r²SCAN run on Sc4In3N7 in I4/mmm, I4/mmm order with 38% unlike pairs finished: calculated band gap = 0.87 eV
SevenNet-l3i5 (machine-learned potential) run on BaSr2MgTe4 in Imma finished: shear modulus (VRH average) = 13.85 GPa, Young's modulus (Voigt–Reuss–Hill average) = 36.40 GPa, maximum phonon frequency at Γ (simulation cell) = 155.5 1/cm, energy measured from that of the P2/m ordering with an unlike-pair fraction of 46% = 0.021 meV per atom, Poisson's ratio (Hill) = 0.315, speed of sound (longitudinal, polycrystalline) = 3.287 km s⁻¹